Computed values

* Ga₄Ir₃MgCa₂ in P4̄m2: r2SCAN meta-GGA abs(C_Q) for Mg 6.85 MHz, frequency of the uppermost Mg NQR line 2.06 MHz
* InCd₂TlCl₆ in C2/c: r²SCAN+rVV10 abs(C_Q) for In 36.3 MHz, frequency of the uppermost In NQR line 5.86 MHz
* Li₂CsBr₃ in Immm: r²SCAN+rVV10 abs(C_Q) for Li 0.033 MHz, frequency of the uppermost Li NQR line 0.018 MHz
* Sc₄GeBiSe₂ in P2/m: r2SCAN meta-GGA abs(C_Q) for Bi 42.7 MHz, frequency of the uppermost Bi NQR line 6.66 MHz
* Pt₅PdZr₂ in Pbam: r2SCAN meta-GGA abs(C_Q) for Pd 105 MHz, frequency of the uppermost Pd NQR line 31.5 MHz
* ZrCoNaSe₃ in P2₁/m: r2SCAN meta-GGA abs(C_Q) for Co 24.6 MHz, frequency of the uppermost Co NQR line 5.26 MHz, EFG tensor eigenvalue V_zz for Zr -1.44 ×10²¹ V/m², η_Q(Zr) 0.92, abs(C_Q) for Zr 6.11 MHz, frequency of the uppermost Zr NQR line 1.64 MHz
* Sr2GeAsN in P21/m: r2SCAN meta-GGA abs(C_Q) for As 103 MHz, frequency of the uppermost As NQR line 54.6 MHz, EFG tensor eigenvalue V_zz for N 2.84 ×10²¹ V/m², η_Q(N) 0.26, abs(C_Q) for N 1.41 MHz, frequency of the uppermost N NQR line 1.14 MHz
* Ga₂SrBaGe₂ in P6₃/mmc: r2SCAN meta-GGA abs(C_Q) for Sr 9.33 MHz, frequency of the uppermost Sr NQR line 1.56 MHz, EFG tensor eigenvalue V_zz for Ga 0.87 ×10²¹ V/m², η_Q(Ga) 0.00, abs(C_Q) for Ga 3.59 MHz, frequency of the uppermost Ga NQR line 1.80 MHz
* SnZn₂La₂ in Cmmm: r2SCAN meta-GGA abs(C_Q) for Zn 11.1 MHz, frequency of the uppermost Zn NQR line 3.02 MHz, EFG tensor eigenvalue V_zz for Sn 5.73 ×10²¹ V/m², η_Q(Sn) 0.10
* PaCsTe₂Cl in P2₁/m: r²SCAN+rVV10 abs(C_Q) for Cl 5.12 MHz, frequency of the uppermost Cl NQR line 2.69 MHz
* Ba₂CaH₆P₄O₁₆ in P2₁/c: r2SCAN meta-GGA abs(C_Q) for Ca 2.00 MHz, frequency of the uppermost Ca NQR line 0.423 MHz
* Au₁₄SbAs in Amm2: r2SCAN meta-GGA abs(C_Q) for As 43.4 MHz, frequency of the uppermost As NQR line 22.0 MHz
* Al₂GaZnYb in I4mm: r2SCAN meta-GGA abs(C_Q) for Ga 9.08 MHz, frequency of the uppermost Ga NQR line 4.54 MHz, EFG tensor eigenvalue V_zz for Al -1.30 ×10²¹ V/m², η_Q(Al) 0.39, abs(C_Q) for Al 4.62 MHz, frequency of the uppermost Al NQR line 1.35 MHz
* La₂ON in P3̄m1: r2SCAN meta-GGA abs(C_Q) for O 0.397 MHz, frequency of the uppermost O NQR line 0.119 MHz, EFG tensor eigenvalue V_zz for N 0.20 ×10²¹ V/m², η_Q(N) 0.00, abs(C_Q) for N 0.098 MHz, frequency of the uppermost N NQR line 0.074 MHz
* AlGaPd₁₄ in P4/mmm: r2SCAN meta-GGA abs(C_Q) for Al 1.70 MHz, frequency of the uppermost Al NQR line 0.511 MHz
* AlH3 in R-3c: r2SCAN meta-GGA abs(C_Q) for H 0.093 MHz, frequency of the uppermost H NQR line 0.073 MHz